Simulation summary

DFT-r2SCAN gives off-center substitutional N at the Au site in cubic AuAl2 (Fm-3m) (remark: not checked against measurements) a formation energy relative to the most stable N site in the extreme Au-rich limit, where a native defect has zero formation energy of 0.73 eV, a formation energy relative to the most stable N site in the extreme Al-rich limit, where a native defect has zero formation energy of 0.00 eV and a formation energy relative to the most stable N site, at the midpoint of the chemical potential range of 0.00 eV.
CCSD(T)//ωB97X-D3(BJ) gives the vapor-phase conversion of RhCl(CO) and N2O to RhOCl(CO) and N2 via oxygen transfer (remark: the same calculation in ωB97M-V missed its lab check on transition metals' reaction enthalpies; a large T1 diagnostic) an enthalpy of reaction at 298 K of -160.1 kJ/mol.
HSE06 on r2SCAN geometries (VASP) gives arsenic replacing antimony at the intrinsic stacking fault on the (111) plane in cubic InSb (F-43m) (in the q = 0 charge state) (remark: not checked against measurements) a segregation energy at the site closest to the fault plane (negative = bound) of 0.009 eV and an E_seg at the most stable site near the fault, negative for binding of 0.006 eV.
transition-state theory on optB88-vdW//r2SCAN+rVV10 (no better than guessing on published processes) predicts that the initial uptake of bis(ethylcyclopentadienyl)ruthenium after the inhibitor chlorotrimethylsilane (100 Pa; a full layer wherever it stays) on bare Ru(0001) versus methylated amorphous SiO2 (a model of SiOCH), with 2.8 Si-CH3 and 1.4 OH per nm² (precursor at 10 Pa) (remark: r2SCAN+rVV10 missed its lab check on sticking probabilities; first steps on ideal surfaces, not a film's selectivity; one patch of a glass that a learned potential made; the limits are for a further step that takes 1 s or no time; the slab may have a lower form; this approach missed its lab check on selectivity; uptake on Ru(0001) may be too high; uptake on SiOCH may be too high) has a minimum log10 ratio of the uptake rate on Ru(0001) to that on SiOCH at 150 °C of 14.4 and an upper limit of log10 of the uptake rate on Ru(0001) over that on SiOCH at 150 °C of 18.1.
HSE06 (relaxed in HSE06) predicts that N on O's site in amorphous In-Ga-Zn oxide (In:Ga:Zn = 2:1:1) (at an O site originally bonded to Ga at 1.87 Å, In at 2.05 Å, In at 2.14 Å) (remark: a learned potential made the glass; not checked against measurements, and a related check on crystals missed; the RPA puts such levels lower in energy; one site in one model) has a (+/-) defect level below the bottom of the conduction band of 0.88 eV.
harmonic transition-state theory on r2SCAN+rVV10//rev-vdW-DF2 predicts that the reaction Cu(acac)* + O* → Cu* + CH3C(O)2CHC(CH3)O* on Cu(111) (acac: acetylacetonate) (remark: the same calculation in rev-vdW-DF2 missed its lab check on barriers; the saddle is only one stage's, and another may be higher; DFT didn't follow the whole path) has a log10 of the site-normalized forward rate constant in s⁻¹ at unit coverages, 200 °C of -1.0, a log10 of the site-normalized forward rate constant in s⁻¹ at unit coverages, 300 °C of 1.0, a log10 of the site-normalized forward rate constant in s⁻¹ at unit coverages, 400 °C of 2.5 and a log10 of the backward rate constant in site⁻¹ s⁻¹ at 300 °C and unit coverages of 9.4.
PBEsol ΔSCF on r2SCAN+rVV10 geometries gives a C atom (in C5MoO5; bonded to O and Mo; one of 5 alike) of reacted Mo(CO)6 (split into C5MoO5 (on Ge) and CO (on Ge)) on bare Ge(100) in the p(2×2) buckled-dimer reconstruction (surface coverage 0.78 nm⁻²) (remark: not checked against measurements; other products may be lower; less sure, as electrons probably drifted into a level that the hole pulls down) a core-level C 1s binding-energy shift (relative to C bonded to O and Mo in gaseous hexacarbonylmolybdenum) of -2.10 eV.
r2SCAN on r2SCAN+rVV10 geometries gives a vacuum-separated ZrO2 (001) slab containing 6 cation layers and constructed from the monoclinic structure (space group P21/c) (surface loading of 2 HCl for every 27 Å² of each face) (remark: not checked against measurements) a surface formation energy (mean of both faces, relative to the crystal and free HCl at 0 K) of -0.14 J m-2, an energy above the monoclinic bulk (space group P21/c), with HCl referenced to the free molecule at 0 K of -40.0 meV per cation and an energy of adsorption on the initially bare film, per HCl (negative when energetically favoured) of -1.443 eV.
r2SCAN+rVV10 predicts that the reaction Ge2H6(g) + H* → GeH3* + GeH4(g) (exchange with a surface group; the molecule's Ge atom gives one of its own H atoms to the leaving group, and takes the surface's) at a surface Si atom on H-terminated Si(001)-(2×1) with one subsurface Ge atom directly below the reaction site (in-plane supercell area 2.36 nm²) (remark: the saddle covers only part of the step) has a zero-point vibrational contribution to the activation energy out of the adsorbed precursor state of -0.10 eV and a ZPE(TS) − ZPE(separated reactants) of -0.07 eV.
DD-PBE0 predicts that an interstitial O2 molecule in amorphous Ga-Zn oxide (Ga:Zn = 1:5) (at a site beside a void where it rests at charge 0 as a triplet O2 molecule, with O bonded to Zn at 2.49 Å, and O bonded to no metal) (remark: a learned potential made the glass; not checked against measurements, and a related check on crystals missed; one site in one model) has an effective correlation energy U_eff of 0.08 eV.
B3LYP-D4/C-PCM gives the first intermediate of Nb–O bond scission in NbO(OH)2-ONbO(OH)2 (Nb2O5 cluster model) by aqueous HF2⁻ (3 further explicit waters, etchant at 1 mol/L, a path on which the metal first binds the new group; at this point: with the bond whole and a new group other than water on the metal) a length of the Nb–O bond to the leaving group of 1.911 Å, a new Nb–F bond length of 1.979 Å and a ∠(new ligand–central atom–leaving group) of 149 °.
a collision-limit estimate on PBE0-D3(BJ) gives the gas-phase reaction Cu(hfac)(SMe2) → Cu(hfac) + Me2S (hfac: hexafluoroacetylacetonato) (remark: not checked against measurements) an upper-bound log10 k(p→∞) at 200 °C, with k in s⁻¹ of 1.5, an upper-bound log10 k(p→∞) at 300 °C, with k in s⁻¹ of 4.4 and an upper-bound log10 k(p→∞) at 400 °C, with k in s⁻¹ of 6.4.
HSE06 ΔSCF on r2SCAN+rVV10 geometries gives an O atom (in CH4AlO; bonded to H and Al; accepting an H bond from O) of the adsorbed product of the step O-AlMe2* + H2O → O-AlMe(OH)* + CH4 (earlier: AlMe3 monomer binds at O-H and loses Me as CH4) on α-cristobalite SiO2 (101) with silanol number α_OH = 4.9 nm⁻² (single silanols) (surface coverage 0.61 nm⁻²) (remark: not checked against measurements; the product may have lower forms) an oxygen 1s core-electron binding energy shift (ΔCEBE) from O bonded to 2 H in gaseous H2O of -2.24 eV.
DFT-r2SCAN predicts that wurtzite-structure Al0.83Sc0.17N with 12.5% of its cation sites occupied by Lu (cell and ions relaxed to zero stress, single Al34Sc8Lu6N48 SQS cell) has a c-axis longitudinal speed of sound under open-circuit conditions of 7.88 km/s.
DFT-HSE06 gives wurtzite-structure AlN with 29.2% of its cation sites occupied by Sc (cell and ions relaxed to zero stress, single Al34Sc14N48 SQS cell) a c-axis longitudinal speed of sound under open-circuit conditions of 9.16 km/s.
RPBE + dilute-defect thermodynamics predicts that CaSi (Cmcm) (0.2 at.% excess Ca) (remark: the same calculation in r2SCAN missed its lab check on diffusion in compounds; a lower path may exist) has an effective activation energy for diffusion via Si vacancies along the b axis at 300 °C (formation + migration) of 3.19 eV, a total effective activation energy Q_b for diffusion parallel to the b axis by the Ca antisite/vacancy defect pair at 300 °C, sum of formation and migration terms of 2.41 eV, a total effective activation energy Q_b for diffusion parallel to the b axis by the Si antisite/vacancy defect pair at 300 °C, sum of formation and migration terms of 7.55 eV, a total effective activation energy along b for diffusion by vacancy pairs (divacancies) at 300 °C, formation plus migration of 4.19 eV, a sum of effective formation and migration energies for Ca interstitial diffusion along b at 300 °C of 3.80 eV and a sum of effective formation and migration energies for Si interstitial diffusion along b at 300 °C of 4.11 eV.
transition-state theory on r2SCAN-D4//PBE0-D3(BJ) predicts that the gas-phase reaction SiH3(OiPr) → SiH4 + Me2CO (remark: not checked against measurements) has a log10[k∞(200 °C)/s⁻¹] of -16.7, a log10[k∞(300 °C)/s⁻¹] of -11.6 and a log10[k∞(400 °C)/s⁻¹] of -7.9.
DFT-HSE06 gives Na on Hf's site in monoclinic HfO2 (P21/c) (net spin 2 μB at charge +1 and 1 μB at charge 0) (remark: the same atoms are lower as another defect; from an extrapolated curve; such values missed their lab check) an E_rel (q = +1, from the q = 0 geometry) of 1.25 eV and an electron–phonon coupling strength (Huang–Rhys factor) in charge state +1, from the geometry of charge state 0 of 43.
harmonic transition-state theory on RPBE//rev-vdW-DF2 predicts that the reaction CHCHCHCHCH* → CHCHCHCH* + CH* on N/Ti-terminated TiN(100) has a lg(k_fwd/s⁻¹) at 200 °C of -4.3, a lg(k_fwd/s⁻¹) at 300 °C of -1.3, a lg(k_fwd/s⁻¹) at 400 °C of 0.8 and a log10 of the backward rate constant in site⁻¹ s⁻¹ at 300 °C and unit coverages of 7.6.
rev-vdW-DF2 predicts that an adlayer of CoCp on Co(0001) (0.85 nm² cell) (remark: not checked against measurements) has an average formation energy per adsorbate at a coverage of 1.2 nm⁻², relative to bulk Co and gas-phase CH4 and H2 of 5.17 eV, an average formation energy per adsorbate at a coverage of 3.5 nm⁻², relative to bulk Co and gas-phase CH4 and H2 of 5.25 eV and an average formation energy per adsorbate at a coverage of 4.7 nm⁻², relative to bulk Co and gas-phase CH4 and H2 of 5.71 eV.
DD-PBE0 on HSE06 geometries gives magnesium on a lattice site in diamond (C) (charge 0, spin 1, about C3v symmetry, nucleus: C with 4 C at 1.53 to 1.54 Å, 3.7 Å from the atom with the most spin, mean of 6 alike) an isotropic HFCC for ¹³C of 2.74 MHz, a ¹³C anisotropic hyperfine parameter b (A∥ = a + 2b) of 0.78 MHz and a net spin within the atom's Voronoi cell of 0.009 electrons.
PBE0-D3(BJ)//ωB97X-D3(BJ) predicts that the dissociative attachment process e + AlCl2(OH2) → Cl⁻ + AlCl(OH2) in the gas phase (remark: not checked against measurements) has a reaction threshold energy from thermochemistry at 0 K of 0.08 eV.
RPBE//rev-vdW-DF2 gives the reaction SiCl2N(C(CH3)(NCH3))(CH3)* → Me-amd* + SiCl2* on Sc/Si-terminated ScSi(010) (axes c < a < b) (Me-amd: N,N'-dimethylacetamidinate) (remark: the program warned about an electronic state; further bonds break past the saddle) an E_TS − E_IS, with the adsorbed reactant as initial state of 0.19 eV.
HSE06+D3(BJ)//r2SCAN+rVV10 predicts that a 6-atom Cu cluster on bare α-Al2O3(0001) (unreacted with the surface) (remark: the same calculation in r2SCAN+rVV10 missed its lab check; the flat form isn't level) has an energy of the heaped or upright form less the flat-lying form of 0.25 eV.